Computed values

We ran HSE12s on ordered LaSn0.25Ge0.75 (#8) and found that its density of states within about 0.2 eV of the Fermi energy is 0.639 states/eV per atom.